Computed values

1. Mg2Sc6CO [Fm-3m], cadmium-on-magnesium substitution, 1 in 6: DFT (PBEsol) substitution energy -0.94 eV
2. ZrAuIn [P6_3mc], tungsten-on-zirconium substitution, 1 in 12: r2SCAN meta-GGA substitution energy 3.81 eV